CdCrO2 [P21/m] was studied in HSE06, where its net magnetic moment μ equals 1.0 μ_B/atom.
Within PBEsol+U, CoNi2WO6 [R3] (at 4 GPa) is found to have a net magnetic moment μ of 0.3 μ_B/atom.
Co2Fe3Pd [P-3m1] was studied in PBE, where its net magnetic moment μ equals 2.1 μ_B/atom.
CuFeP [P-62m] (under 6 GPa pressure) was studied in PBE, where its net magnetic moment μ equals 0.6 μ_B/atom.